DFT results

Q: What does LAK give for the barium lead hafnium oxide BaPbHf2O6 (space group Pmm2, #25)?
A: The formation energy per atom is -3.36 eV/atom.

Q: What does PET-OMAD-S (machine-learned potential) give for the rhodium platinum telluride RhPt2Te6 (space group C2/m, #12)?
A: The formation energy per atom is -0.39 eV/atom.